First-principles data

Crystal  Space group  System  Theory  Remark  Result
bixbyite In2O3  Ia-3  interstitial N  hybrid DFT (HSE06)  a lower state may be missing; a further charge may be stable; this method missed its lab check  most positive stable charge 3 e; lower end of the stable charge-state range 0.00 e
a parallel bilayer of WS2 on MoS2 sliding from AbA BcB to AbA CaC stacking  -  sites lettered from the bottom, anions in capitals, strained to a common lattice  DFT (LDA)  not checked against measurements  lattice constant a 3.126 Å; change in the electrostatic potential rise from the vacuum below to the vacuum above 164.9 mV; half the magnitude of the change in 2D out-of-plane polarization on switching 0.730 pC/m; sliding barrier Eb from the AbA CaC state 19.30 meV per unit cell; interlayer slip barrier per unit area from the AbA CaC-stacked structure 2.281 meV/Å²; sliding barrier (out of AbA BcB stacking) 17.76 meV per unit cell
reaction CoCp(CO)2* + H* → Co(CO)2* + CpH* on Al/Co-terminated CoAl(110)  -  -  harmonic transition-state theory on r2SCAN+rVV10//rev-vdW-DF2  the same calculation in rev-vdW-DF2 missed its lab check on barriers; the program warned about an electronic state; the energy of spin polarization is rev-vdW-DF2's; only an estimate, as no saddle converged; the slab's lower magnetic state isn't used  base-10 logarithm of the per-site forward rate constant in s⁻¹ at 200 °C and unit coverages -1.7; base-10 logarithm of the per-site forward rate constant in s⁻¹ at 300 °C and unit coverages 1.2; base-10 logarithm of the per-site forward rate constant in s⁻¹ at 400 °C and unit coverages 3.3
vacuum-separated HfO2 (011) slab containing 8 cation planes and constructed from the non-centrosymmetric orthorhombic structure (space group Pca2_1)  -  polar axis c, with 1 × (O replaced by N on the positive face and H⁺ added on the negative face) per 37 Å² cell  HSE06 on r2SCAN+rVV10 geometries  not checked against measurements  γ_surf (mean of both faces, relative to the crystal and free NH3 and H2O at 0 K) 1.8 J m-2; energy with respect to the bulk monoclinic (P21/c) phase and isolated NH3 and H2O molecules at 0 K 592.5 meV per cation; total energy of the corresponding bulk phase relative to the bulk m-phase (P21/c) 72.4 meV per cation
wurtzite ZnO  -  interstitial H atom (H_i), charge +1  DFT (r2SCAN)  such values missed their lab check  O 1s binding energy shift relative to defect-free bulk in the initial-state approximation (single atom 1.0 Å from the defect centre) 1.69 eV; mean initial-state O 1s binding energy shift of 3 atoms at 2.7 Å from the defect centre, relative to the pristine crystal 0.58 eV; mean initial-state O 1s binding energy shift of 6 atoms at 3.3 Å from the defect centre, relative to the pristine crystal 0.40 eV; O 1s binding energy shift relative to defect-free bulk in the initial-state approximation (single atom 4.3 Å from the defect centre) 0.69 eV
interstitial H in amorphous In-Ga-Zn-O with an In:Ga:Zn atomic ratio of 1:3:2  -  Fermi level at the conduction band minimum, against ½H2  DFT (r2SCAN)  a learned potential made the glass; not checked against measurements  σ(E_f) at the most stable site across samples, q = +1 0.17 eV; SD over samples of E_f at the most stable site (q = -1, hydride only at q = -1) 0.11 eV
gaseous YBr2  -  name: yttrium dibromide  r2SCAN-D4//ωB97X-D3(BJ)  not checked against measurements  vertical ionization potential 6.58 eV; adiabatic ionization energy 6.47 eV; electron affinity (vertical) 1.20 eV; electron affinity (adiabatic) 1.29 eV; anion VDE 1.44 eV
a-SiO2 with an OH site density of 4.1 sites/nm²  -  tricarbonyl(cycloheptatriene)molybdenum adsorbed on a full inhibitor layer of (dimethylamino)trimethylsilane (bound by SiMe3(NMe2) + H* → SiC3H9* + C2H7N; 2.8 per nm²), less one molecule per cell,, 1.45 nm² cell  transition-state theory on HSE06-D3(BJ)//r2SCAN+rVV10  not checked against measurements; one patch of a glass that a learned potential made; the slab has a lower form; with estimated vibrations  Arrhenius activation energy of molecular desorption at 250 °C 0.72 eV; lg(k_des/s⁻¹), molecular desorption, T = 150 °C 9.3; lg(k_des/s⁻¹), molecular desorption, T = 250 °C 11.0; lg(k_des/s⁻¹), molecular desorption, T = 350 °C 12.1
CO adsorbed on Al-terminated γ-TiAl(110)  -  -  rev-vdW-DF2  this method missed its lab check on binding energies  G_ads (harmonic), 10 Pa, 200 °C -0.40 eV; G_ads (harmonic), 10 Pa, 300 °C -0.15 eV; G_ads (harmonic), 10 Pa, 400 °C 0.09 eV
CoSi2  Fm-3m  Pd on Si's site  DFT-PBEsol  not checked against measurements  formation energy above that of the most favorable Pd site, at the Co-rich extreme where the formation energy of a native defect falls to zero 1.26 eV; formation energy above that of the most favorable Pd site, at the Si-rich extreme where the formation energy of a native defect falls to zero 2.54 eV; E_f − E_f,min for Pd sites at mid-range chemical potentials 1.90 eV
amorphous oxide of In and Zn in the atomic ratio 2:1  -  In atom (bonded to 6 O at 2.11 to 2.37 Å), defect-free, quenched sample 1  HSE06 on r2SCAN geometries  such values missed their lab check, which had only other elements; a learned potential made the glass  nuclear quadrupole interaction constant C_Q(¹¹⁵In) 189 MHz
decomposition CH3CNCH3* → CH3NCCH2* + H* over MnP-structured RhSi (011), Si termination, axes b < a < c  -  -  optB88-vdW//rev-vdW-DF2  the same calculation in rev-vdW-DF2 missed its lab check  forward activation barrier from the adsorbed reactant 1.23 eV